Pt2ZrS4Te2 (space group P3m1, no. 156)
functional: vdW-DF3-opt2
cell volume per atom: 21.5 Å³/atom

TiIr2Au (space group P4/mmm)
functional: r2SCAN
density ρ: 17.48 g cm⁻³
nearest-neighbor distance averaged over all atoms: 2.743 Å
lattice parameter a: 3.979 Å
c-axis lattice parameter: 3.776 Å
⟨d⟩ from the Au site to its 12 NNs: 2.766 Å